Task: estimate the r2SCAN result for hydrogen interstitial (H_i) in low-density amorphous InGaZnO4, density 4.75 g/cc (remark: a learned potential made the glass; not checked against measurements; some of its traps are shallow in r2SCAN, and may ionise in a larger cell).
Answer: standard deviation across sites of the energy of a hydroxyl next to two trapped electrons relative to the hydride in charge state -1 0.43 eV